Calculated properties

compound	system	method	remark	segregation energy from its most stable form, which pushes one Co off its site into an interstice, in bulk CoSi2 (negative if bound) (most stable site) [eV]
interstitial boron at the Σ = 5 (310)[001] symmetrical tilt grain boundary in fluorite-type CoSi2	one solute atom per 0.89 nm²	PBEsol	not checked against measurements; it's nearly two separate defects in one place	-0.88
interstitial C at the coincidence interface of Si-terminated CoSi2(111) with Ta-terminated WC-type TaN(0001)	one solute atom per 0.86 nm², matched at 7:12 surface cells, rotated by 10.9°, TaN strained by -2.2% and -2.2%	r²SCAN	not checked against measurements; an idealized interface, with no sites tried inside the TaN; it's nearly two separate defects in one place	-1.80